Simulation summary

When the initial uptake of MoO2Cl2 after the inhibitor butanethiol (100 Pa; a layer with a one-molecule gap in each cell wherever it stays) on OH-terminated amorphous WO3 (4.1 groups/nm², a model for natively oxidized W) compared to OH-terminated amorphous HfO2 (6.7 groups/nm²) (precursor pressure of 10 Pa) is calculated with transition-state theory on optB88-vdW//r²SCAN+rVV10 (no better than guessing on published processes) (remark: r2SCAN+rVV10 missed its lab check on sticking probabilities; first steps on ideal surfaces, not a film's selectivity; one patch of a glass that a learned potential made; the limits are for a further step that takes 1 s or no time; this approach missed its lab check on selectivity; uptake on oxidised W is rough), the lower bound on log₁₀(r_W,ox/r_HfO2) for oxidized W at 250 °C is -2.3 and the upper bound on log10(rox-W/r_HfO2) at 250 °C is -0.5.